Calculated properties

Compound	Symmetry	Case	Theory	Magnetization M [μB/atom]
CrSeTe	P3m1	-	r2SCAN	0.82
IrCo6	C2/m	(100) surface, 4.1 Å film	PBE	1.55